First-principles data

Calculations on LiTa2 (P21/m) (under 20 GPa pressure) with MS-PBEl yield a DOS near EF (about ±0.2 eV) of 0.776 states/eV per atom.

Calculations on Ni2YCa (P4/mmm) (in the CaYPt2 lattice) with r2SCAN+rVV10 yield a DOS near EF (about ±0.2 eV) of 0.592 states/eV per atom and an average Fermi velocity of 4.634 10⁵ m/s.

Calculations on C54 TiGe2 (Fddd) with HSEsol yield a DOS near EF (about ±0.2 eV) of 0.258 states/eV per atom.

With HSE06, we obtain for AlW2C (P63/mmc) (biaxially strained by -2.25% in the (10-10) plane) a DOS near EF (about ±0.2 eV) of 0.389 states/eV per atom, an energy relative to the unstrained structure of 19.16 meV/atom and an average in-plane stress (tensile positive) of -10.99 GPa.